First-principles data

non-crystalline In–Ga–Zn oxide with [In]:[Ga]:[Zn] = 5:1:6, Zn atom (neighbours O at 1.95, 2.07 and 2.17 Å; H at 1.65 Å; nearest metal Zn at 2.80 Å; 1.65 Å from the defect) at an O vacancy with one H 2.7 Å away (charge 0; as H on metal; the missing O was bonded to 1 In and 3 Zn; the metals nearest to the vacant site are Zn at 1.9 Å, Zn at 2.0 Å, In at 2.2 Å, Zn at 2.2 Å and Zn at 3.1 Å) / HSE06 on r2SCAN geometries (remark: not checked against measurements; a learned potential made the glass; it may ionize in a larger cell; the isotropic part lacks core polarization; this form is never the stable one in HSE06) / isotropic ⁶⁷Zn hyperfine coupling: 122 MHz / principal ⁶⁷Zn hyperfine value (smallest in size): 114 MHz / principal ⁶⁷Zn hyperfine value (middle in size): 116 MHz / principal ⁶⁷Zn hyperfine value (largest in size): 137 MHz
Ti3SiC2 (P63/mmc), Au migration by the vacancy mechanism, on Si's site, paired with a vacancy of Si / RPBE on r2SCAN geometries (remark: the same calculation in r2SCAN missed its lab check) / activation energy of diffusion at a fixed vacancy concentration: 0.58 eV
BN (No. 216), pair made of a substitutional Be impurity at the B site and the H interstitial, most stable geometry for each charge state / DFT-HSE06 (remark: the pair may not be bound; not checked against measurements) / relaxation volume (charge -2, Fermi level at the valence band top): 7.8 Å³ / relaxation volume (charge -2, Fermi level at the conduction band bottom): 6.7 Å³ / slope of the formation energy with tensile biaxial strain in the (001) plane (charge -2, Fermi level at the valence band top, minimum over orientations): -315 meV/% / slope of the formation energy with tensile biaxial strain in the (001) plane (charge -2, Fermi level at the valence band top, maximum over orientations): -292 meV/% / slope of the formation energy with tensile strain under uniaxial stress along [110] (charge -2, Fermi level at the valence band top, minimum over orientations): -190 meV/% / slope of the formation energy with tensile strain under uniaxial stress along [110] (charge -2, Fermi level at the valence band top, maximum over orientations): -128 meV/%
Ni2Si (Pnma), Co2Si-type structure, axes b < a < c, in shear on (101) along [010], other stresses relaxed / DFT-r2SCAN / volume change (at 1.4% shear strain): 0.0 % / volume change (at 3.5% shear strain): 0.1 % / volume change (at 7% shear strain): 0.3 % / volume change (at 10.5% shear strain): 0.6 % / volume change (at 14% shear strain): 1.0 % / volume change (at 17.5% shear strain): 1.4 %
amorphous Ga-Zn-O with Ga:Zn = 2:1, Zn atom (bonded to 4 O; 3.15 Å from the defect) at interstitial H (charge +1; as a hydroxyl; nearest metals Ga at 2.4 Å, Ga at 2.6 Å, Zn at 2.6 Å, Ga at 2.6 Å and Zn at 3.2 Å) / DFT-r2SCAN (remark: such values missed their lab check; a learned potential made the glass) / quadrupole coupling C_Q of ⁶⁷Zn: 13.3 MHz / field-gradient asymmetry η: 0.81
unsupported 6-cation-layer ZrO2 (001) slab cleaved from the antipolar Pbca phase, indexing cell 10.1 Å × 5.3 Å × 5.1 Å, O-to-NH substitution density of 2 per 53 Å² per side / one-shot HSE06 on r2SCAN+rVV10 orbitals and geometries (remark: this method missed its lab check; sensitive to the arrangement of H; the k-mesh can miss a band edge) / ionisation energy (from the bulk band edge, mean of both faces): 7.83 eV
amorphous In-Ga-Zn oxide (In:Ga:Zn = 2:1:3), O atom (bonded to 2 In and 1 Ga; 2.42 Å from the defect) at an O vacancy with two H 3.6 and 3.9 Å away (charge +2; as one H on metal and a hydroxyl; the missing O was bonded to 1 In and 3 Zn; the metals nearest to the vacant site are Zn at 1.7 Å, Zn at 2.2 Å, Zn at 2.2 Å, In at 2.5 Å and Zn at 3.0 Å) / DFT-r2SCAN (remark: such values missed their lab check; a learned potential made the glass) / quadrupole coupling C_Q of ¹⁷O: 4.92 MHz / field-gradient asymmetry η: 0.54
homogeneous gas-phase abstraction Al(CH3CH(CH3)O)(CH3)2 + F ⟶ Al(CH3CH(CH2)O)(CH3)2 + HF / r2SCAN-D4//ωB97X-D3(BJ) / reaction enthalpy at 298 K: -146.8 kJ/mol
entrance-channel complex of the gas-phase Ta(CH3)2Cl2I + HI → Ta(CH3)Cl2I2 + CH4 protolysis, in the singlet electronic state / ωB97X-D3(BJ) / Ta-C distance (bond that the reaction breaks): 2.13 Å / Ta-C Mayer bond order (bond that the reaction breaks): 1.13 / H-I distance (bond that the reaction breaks): 1.61 Å / H-I Mayer bond order (bond that the reaction breaks): 0.96 / Ta-I distance (bond that the reaction forms): 4.76 Å / Ta-I Mayer bond order (bond that the reaction forms): 0.03
hydroxylated anatase TiO2(001) at a terminal OH coverage of 4.7 nm⁻², surface Ti atom (bonded to 6 O, and to O of the adsorbate; 3.9 Å below the adsorbate-free surface's top heavy atom) beside adsorbed atomic O, coverage 0.78 × 10¹⁴ cm⁻² / r2SCAN ΔSCF on r2SCAN+rVV10 geometries (remark: the real surface's full reconstruction is left out; a bond of the surface opens; less sure for a transition metal in a compound) / core-level Ti 2p3/2 binding-energy shift (relative to the substrate's own line): -0.07 eV / initial-state part of the Ti 2p3/2 shift (relative to the substrate's own line): 0.07 eV / final-state (screening) part of the Ti 2p3/2 shift (relative to the substrate's own line): -0.14 eV
ruthenium(0001) carrying a quarter monolayer of oxygen in hcp hollows, (2×2), band of the symmetric Ti-O stretch of O bonded to three Ru and Ti (mixed with the Ru-O stretch of O bonded to three Ru and Ti; one mode per cell) at the reacting site after the step Ti(NMe2)4 → Ti(NMe2)3* + NMe2*, cell covering 1.0 square nanometres / DFT-PBEsol (remark: not checked against measurements; the product may have lower forms) / infrared intensity (per cell, field normal to the surface): 13 km/mol
reaction Si2H6* + Cl* → SiH3SiH2* + HCl* on Si-terminated PtSi(011) (axes b < a < c) precovered with 6.3 Cl per nm², 1.58 nm² of surface per periodic cell / rev-vdW-DF2 (remark: this method missed its lab check on clean surfaces' barriers; the barrier may be too high, as the path starts above the reactants' lowest state; the surface itself rearranges; the layer rearranges into a higher form than its reference, and a lower one may exist; the clean surface's value is doubtful) / energy of the transition state less that on the clean surface, both relative to the gas: 2.31 eV